Computed values

HSE06@PBE predicts that an atomically thin sheet of aluminum selenide (AlSe) [P6_3mc] (1 layer) has a computed smallest direct gap of 3.420 eV. SOGGA gives the (11-20) facet of MgRbSbBr6 [P312] (7.1 Å film) a computed smallest direct gap of 3.131 eV.